First-principles data

Al (Fm-3m) (under a constant hydrostatic pressure of 4 GPa, in tension along [111], other stresses relaxed, stress and strain counted from the hydrostatic state) was studied in r2SCAN meta-GGA, where its distance between the Al-Al neighbours that the load stretches most (at 12.5% tensile strain) equals 3.001 Å and its distance between the Al-Al neighbours that the load stretches most (at 15% tensile strain) equals 3.047 Å.